DFT results

Re(0001) clean surface, reaction NH3 → NH2* + H* (dissociative adsorption), 1.05 nm² cell by r2SCAN+rVV10 -> ZPE correction to the activation barrier, relative to the adsorbed state -0.21 eV, difference in zero-point energy between the transition state and the separated reactants -0.09 eV, change in the pre-reaction adsorption energy on including ZPE 0.11 eV, zero-point vibrational contribution to the energy of reaction, with the separated reactants as the zero of energy and the product as the final state -0.03 eV
Zr2Al2O7 with an amorphous structure, one Kr atom, at one cell's lowest site, centred 1.76 Å from the nearest atom of the undisturbed glass, closest contact Kr to O 2.67 Å, at rest by r2SCAN+rVV10 (remark: a learned potential made the glass; bonds of the glass change) -> highest harmonic frequency of the guest (host atoms fixed) 190 cm⁻¹, 2nd highest harmonic eigenfrequency of the guest with the glass immobilised 150 cm⁻¹, 3rd largest harmonic wavenumber of the guest species with the host immobilized 140 cm⁻¹
wurtzite GaN (P63mc), Fe on Ga's site next to P on N's site, charge +1, spin 2, about C3v symmetry, nucleus: Ga with 4 N at 1.94 to 1.96 Å, 3.24 Å from the atom with the most spin, mean of 6 alike by PBEsol on HSE06 geometries (remark: may be spin-contaminated; the isotropic part lacks core polarization) -> isotropic hf interaction constant a of ⁶⁹Ga 15.4 MHz, dipolar hyperfine coupling T(⁶⁹Ga) (A∥ = A_iso + 2T) 1.74 MHz
Nb/Ta(110) (single adatom), unreacted with the surface by r2SCAN+rVV10 (remark: this method missed its lab check) -> adatom adsorption energy vs. free atom, sign chosen so that positive means bound 5.81 eV
amorphous ternary oxide containing gallium and zinc in a mole ratio of 5 to 1, Ga atom (with a share of the trapped electrons; neighbours O at 1.90, 1.96 and 1.99 Å; nearest metal Zn at 2.60 Å; 1.54 Å from the defect) at an O vacancy (charge 0; the missing O was bonded to 1 Ga and 2 Zn; nearest metals Ga at 1.5 Å, Zn at 1.6 Å, Zn at 2.5 Å, Ga at 3.2 Å and Ga at 3.5 Å) by LAK ΔSCF on r2SCAN geometries (remark: not checked against measurements; a learned potential made the glass) -> Ga 2p core-level shift (CLS) from the mean Ga binding energy in the pristine film -0.66 eV
amorphous In-Ga-Zn-O (In:Ga:Zn = 1:4:1), Ga atom (bonded to 4 O; 3.84 Å from the defect) at an O vacancy (charge 0; the missing O was bonded to 2 Ga and 1 Zn; nearest metals Zn at 1.3 Å, Ga at 1.5 Å, Ga at 2.9 Å, Ga at 3.2 Å and Ga at 3.3 Å) by r2SCAN (remark: not checked against measurements; a learned potential made the glass; with the core hole its sign may differ) -> Ga 1s binding energy shift in the initial-state approximation, relative to the Ga mean in the pristine film -0.05 eV, defect-induced initial-state shift in the Ga 1s binding energy of the same atom -0.40 eV
Os2Al3 (I4/mmm, No. 139), freestanding 2.83 nm thick membrane with (001) surface orientation, made, 20 atomic layers, both faces Al-terminated and cut 1.26 Å above the next Os layer, 300 K, current along [010], by projection on atomic spheres by r2SCAN -> layer-resolved ballistic conductance fraction (layer 7 from the top, Os plane) 12.5 %, layer-resolved ballistic conductance fraction (layer 8 from the top, Al plane) 0.5 %, layer-resolved ballistic conductance fraction (layer 9 from the top, Os plane) 13.2 %, layer-resolved ballistic conductance fraction (layer 10 from the top, Al plane) 1.1 %
the aqueous reaction Br2 + AlCl2(NH2)(H2O) → NH2Br + AlBrCl2(H2O), undissociated molecules at 1 mol/L in pure water, no explicit solvent by ωB97M-V/C-PCM//B3LYP-D4 (remark: checked against only a few measurements) -> free-energy change ΔG from reactants to products at 25 °C 62.5 kJ/mol
gas-phase dissociative ionization e⁻ + S(OH)(OtBu) → S(OH) + OtBu⁺ (rearranged) + 2 e⁻ by ωB97M-V//ωB97X-D3(BJ) (remark: not checked against measurements) -> 0 K thermochemical limit for the reaction 8.66 eV
hexagonal La2O3 (P-3m1), Si on La's site next to a vacancy of La, charge -1, spin 1/2, about C1 symmetry, nucleus: La with 7 O at 2.36 to 2.88 Å, 4.56 Å from the atom with the most spin by DD-PBE0 on HSE06 geometries (remark: this charge is never the stable one) -> net unpaired spin inside the atomic Voronoi polyhedron 0.004 electrons
glassy Ga2O3, Ga atom (bonded to 5 O at 1.86 to 2.05 Å), defect-free, quenched sample 7 by r2SCAN with semicore states (remark: such values missed their lab check; a learned potential made the glass) -> ⁷¹Ga NMR quadrupolar coupling parameter C_Q -14.8 MHz
Au on W's site in amorphous Ta40W35Si25, mean over sites by r2SCAN (remark: not checked against measurements; a learned potential made the glass; only 1 site gave a value; sites were chosen for an easy hop of the host's atom) -> binding energy with an adjacent tungsten vacancy, positive when binding is favorable 0.30 eV, migration energy for exchange with a neighbouring W vacancy 2.24 eV, ΔQ relative to W self-diffusion (ΔEm − Eb, vacancy mechanism, Eb > 0 for attraction) -0.83 eV
reaction CrO2Cl2 + (CH3)3CNH2 → CrO2((CH3)3CNH)Cl + HCl in the gas phase by PBE0-D3(BJ)//ωB97X-D3(BJ) (remark: the same calculation in ωB97M-V missed its lab check on transition metals' reaction enthalpies) -> ΔH_rxn at 298 K -12.2 kJ/mol
H-terminated 4H-SiC(000-1) (one H per surface C atom), etch step (*Si)3CH + HF(g) → (*Si)3CF + H2(g) (HF replacing H), 0.98 nm² cell by transition-state theory on RPBE//r2SCAN+rVV10 (remark: r2SCAN+rVV10 missed its lab check on barriers; on the hexagonally stacked one of this polytype's two terraces) -> log₁₀ of the barrier-crossing rate (s⁻¹ per free site) from the gas phase at 25 °C and 1 Torr -60.1, log₁₀ of the barrier-crossing rate (s⁻¹ per free site) from the gas phase at 250 °C and 1 Torr -32.6, log₁₀ of the barrier-crossing rate (s⁻¹ per free site) from the gas phase at 600 °C and 1 Torr -17.7
clean Cu(111) surface, N atom (bonded to 2 C and Si) of intact adsorbed SiH2(NEt2)2, coverage 0.67 per nm² by r2SCAN+rVV10 -> d(N–C) 1.46 Å, d(N–Si) 1.71 Å, vertical offset Δz from the highest non-H atom of the pre-adsorption surface 3.2 Å
splitting of surface-bound SiFI3 into surface-bound SiI3 and one fluorine adatom on the nickel/silicon-terminated (010) face of NiSi (b the shortest axis, c the longest) by harmonic transition-state theory on RPBE//rev-vdW-DF2 (remark: an adsorbate has partly split; it probably has a faster way to split; only an estimate, as no saddle converged; a reactant or product has no intact minimum) -> log10 kb (s⁻¹ per site, unit coverages) at 300 °C -0.3
PtAl2 (Fm-3m, No. 225), fluorite-type structure, under a constant hydrostatic tension of 2 GPa, in tension along [111], other stresses relaxed, stress and strain counted from the hydrostatic state by r2SCAN (remark: past the first instability in r2SCAN) -> volume change at 32.5% tensile strain 11.1 %, volume change at 35% tensile strain 12.8 %
hydroxylated α-Al2O3(0001), with 15.3 bridging OH per nm², C atom (in a molecule with no bond to the surface; bonded to 3 H and N; one of 10 alike) of intact adsorbed Ta(NMe2)5, coverage 0.73 per nm² by HSE06 ΔSCF on r2SCAN+rVV10 geometries (remark: its lab check passed, but had no case like this) -> C 1s core-level binding energy (CLBE, from the surface's pre-adsorption vacuum level, aligned to one measured peak) 289.88 eV
m-HfO2, substitutional W on the Hf site paired with substitutional Si on the Hf site, charge -1, spin 1/2, about C1 symmetry, nucleus: Hf with 7 O at 2.05 to 2.26 Å, 3.37 Å from the atom with the most spin by DD-PBE0 on HSE06 geometries (remark: hardly checked against measurements for such a metal; may be spin-contaminated; the isotropic part lacks core polarization) -> Hf-177 isotropic HFCC 27.0 MHz, dipolar ¹⁷⁷Hf hyperfine coupling constant T (A∥ = a_iso + 2T) -0.73 MHz
bulk GaP (F-43m) in which 3.12% of the phosphorus sites are occupied by sulfur (impurity density 7.7×10²⁰ cm⁻³), periodic array of neutral dopants, at the undoped r2SCAN lattice, no spin-orbit coupling by HSE06 on r2SCAN geometries (remark: not checked against measurements) -> conduction band edge shift ΔEc on doping (lowest split level) -0.085 eV, spectral weight of the lowest level formed by splitting of the conduction band edge Ec 82 %, change in energy on doping of the second-lowest level arising from the conduction band edge splitting 0.205 eV, unfolding weight of the second CBM sublevel in order of increasing energy 13 %
argutite (GeO2), vacancy on the O sublattice paired with substitutional Al on the Ge site, charge 0, spin 1/2, about C2v symmetry, nucleus: O with 3 Ge at 1.88 to 1.90 Å, 1.9 Å from the atom with the most spin, mean of 4 alike by PBEsol on HSE06 geometries (remark: this charge is never the stable one) -> a_iso(¹⁷O) -47.0 MHz, ¹⁷O anisotropic HFCC A_aniso (A∥ = A_iso + 2A_aniso) -4.51 MHz, ¹⁷O quadrupolar coupling constant CQ 7.79 MHz, net unpaired spin inside the atomic Voronoi polyhedron 0.037 electrons
SiO2 film on the Si(001) substrate, Si atom (bonded to 1 Br at 2.22 Å and 3 Si at 2.32 to 2.40 Å; bonded to the added Br; 0.9 Å into the Si from the interface) at a Si dangling bond (backed by three Si, a model of the Pb1 centre) with added Br (charge 0; at the interface) in a stack by PBEsol ΔSCF on HSE06 geometries (remark: atoms' shifts narrowly missed their lab check; one small model of the interface; the frozen core made Si's shifts 12% too large in test molecules) -> Si 2p core-level binding-energy shift ΔEB from the average peak position inside the pristine silicon 0.71 eV, Si 2p binding energy shift due to initial-state effects, relative to the line averaged over the silicon interior before the defect is introduced 0.45 eV, final-state contribution to the Si 2p core-level shift relative to the mean line inside defect-free Si 0.26 eV
InAs (F-43m, No. 216), in biaxial tension in (111), equal strains in the plane, free along its normal by r2SCAN -> ε⊥ at biaxial strain ε∥ = 0.8% -0.5 %, ε⊥ at biaxial strain ε∥ = 2% -1.1 %, ε⊥ at biaxial strain ε∥ = 4% -2.2 %, ε⊥ at biaxial strain ε∥ = 6% -3.2 %, ε⊥ at biaxial strain ε∥ = 8% -4.1 %, ε⊥ at biaxial strain ε∥ = 10% -5.0 %
isolated slab of 6 cation layers cleaved from bulk rutile TiO2 (P42/mnm) along the (110) plane, 2×1 cell, bare, doped with 2 Gd for Ti and 1 O vacancy per 38 Å² cell, dopants in the second cation layer by LDA on r2SCAN+rVV10 geometries (remark: not checked against measurements) -> solution energy (taking up bixbyite Gd2O3 and giving off rutile TiO2) 0.491 eV per Gd, E_vac offset change vs. undoped film (dopant-side face − far face) 0.30 eV